r2SCAN+rVV10 gives a C adatom on Ta(100) (remark: this method missed its lab check on barriers) a lowest-barrier direction's hop activation energy of 1.981 eV.
LAK + defect scattering theory gives the (C_i + V_Ru) complex in ruthenium [P6_3/mmc, #194] an average residual resistivity per at.% over crystal directions, dilute limit of 8.54 μΩ cm per at.%.